Calculated properties

Within LDA, orthorhombic HgZn3Te4 (Amm2, no. 38) is found to have a conduction-band effective mass of 0.06 m₀. A-La2O3 (+1.5% (10-10) biaxial strain) was studied in r²SCAN+D4 (remark: doubtful), where its conduction-band effective mass equals 1.34 m₀. tetragonal SnCdO2 (P4mm, no. 99) was studied in optB88-vdW, where its conduction-band effective mass equals 0.45 m₀. rhombohedral Li2TaNbO6 (R3, no. 146) (-1% (0001) biaxial strain) was studied in PBEsol (remark: doubtful), where its conduction-band effective mass equals 1.39 m₀. Within LDA, AlB3P4 (P-43m) (+4.5% uniaxial strain along [111], other dimensions held) is found to have a conduction-band effective mass of 0.39 m₀. Within PBE, monoclinic BiTaSe4 (C2/c, no. 15) is found to have a conduction-band effective mass of 0.38 m₀. rhombohedral Sc4Al3N7 (R-3m, no. 166) (+2% (0001) biaxial strain) was studied in PBEsol, where its conduction-band effective mass equals 0.34 m₀. orthorhombic KLaTi2O6 (Amm2, no. 38) (keeping the KLaZr2O6 lattice) was studied in PBEsol, where its conduction-band effective mass equals 1.98 m₀. Within r2SCAN, monoclinic Rb6ClBr5 (C2/m, no. 12) is found to have a conduction-band effective mass of 0.34 m₀. Within PBE, rhombohedral Ba2BiTaO6 is found to have a conduction-band effective mass of 0.50 m₀. Within r2SCAN, Na2ZnSiO4 (Pc) (-1.2% biaxial strain in the (001) plane) is found to have a conduction-band effective mass of 0.43 m₀. Within optB88-vdW, HfPtS4 (P2/m) (-0.8% biaxial strain in the (001) plane) (remark: doubtful: the k-points may have missed a band edge, or a crossing of bands) is found to have a conduction-band effective mass of 0.40 m₀.